{"formula": "bilayer of GaSe-type Ga2SSe (S-Ga-Ga-Se from the bottom) on H-MoTe2 sliding from AbA BccB to AbA CaaC stacking", "case": "anion positions in capital letters, lowest plane first, strained to remove the lattice mismatch", "xc": "optB86b-vdW", "remark": "not checked against measurements", "lattice constant a [angstrom]": 3.596, "change in the potential step ΔV = V(vacuum above) − V(vacuum below) [mV]": 71.4, "half the magnitude of the change in 2D out-of-plane polarization on switching [pC/m]": 0.316}